TaGe (F4̄3m, #216); RPA@r²SCAN; total-energy difference E − E_P213: 1432 meV atom⁻¹
PtTi (R-3m); RPA@r²SCAN (remark: doubtful: it includes the strain energy of another functional's geometry); total-energy difference E − E_P213: 246.7 meV atom⁻¹